Calculated properties

4H-SiC [No. 186], N-for-C substitution neighboring a Mg-for-Si substitution, 4H polytype, charge 0, spin 1/2, on the hexagonal site of C and the quasi-cubic site of Si, about C1 symmetry, nucleus: C with 3 Si at 1.85 to 1.87 Å and 1 Mg at 2.18 Å, with the most spin by r2SCAN on HSE06 geometries (remark: in a test radical the isotropic part was over 25% off the all-electron value) → isotropic ¹³C hyperfine coupling a 75.4 MHz, axial ¹³C hyperfine coupling b (A∥ = a + 2b) 48.3 MHz